Compound	Space group	Case	Method	Computed VBM–CBM gap [eV]
AlCl3	R-3, rhombohedral	under 1.5 GPa	HSE06+D3	6.89
AgCu<sub>2</sub>SbTe<sub>4</sub>	I-42m, No. 121	(110) biaxial strain, ε<sub>∥</sub> = +1.5%, ε<sub>⊥</sub> = 0	vdW-DF-cx	0.00
GaAl2Sb3	Imm2	-	revM06	2.56
GeSb<sub>2</sub>S<sub>4</sub>	R-3m, No. 166	biaxial ε<sub>∥</sub> = -3%, (0001) plane	SCAN	0.51